PBEsol run on Al5InGa2Sb2As6 (Pm), +2% uniaxial strain along [010], other dimensions held finished: CBM effective mass = 0.06 mₑ